Simulation summary

a 2Al+1Ga-backed N dangling-bond trap near SiO2 on polar-face Al0.25Ga0.75N (0.8 Å into the Al0.25Ga0.75N from interface 2, the N face, (000-1), of Al0.25Ga0.75N against SiO2, total charge 0, reaction: N-H + H′2 → N-H′ + HH′) was studied in DFT-r2SCAN (remark: one path at one site in one model; not checked against measurements), where its initial-state energy relative to the isolated neutral passivated site and gas-phase H2 equals 0.58 eV, its relative energy of the transition structure (zero: neutral passivated defect alone + gaseous H2) equals 2.10 eV and its relative energy of the final state (zero = neutral passivated site alone + H2 gas) equals 0.58 eV.